Computed values

formula  system  functional  remark  binding energy (positive if bound) relative to 2 separate atoms of interstitial H 4.7 Å into the amorphous InGaZnO4 (Fermi level at the VBM of amorphous InGaZnO4) [eV]  binding energy (positive if bound) relative to 2 separate atoms of interstitial H 4.7 Å into the amorphous InGaZnO4 (Fermi level at mid-gap of amorphous InGaZnO4) [eV]
V_O–2H complex near the interface of a-Al2O3 on a-InGaZnO4  at a depth of 0.2 Å in amorphous InGaZnO4 from interface 1  r²SCAN  one site in one model; a lower structure may be missing; the passivant doesn't stay bonded at the defect; an unsure charge correction; its depth differs with its charge; includes a wider rearrangement of the stack; not checked against measurements  -1.42  -1.42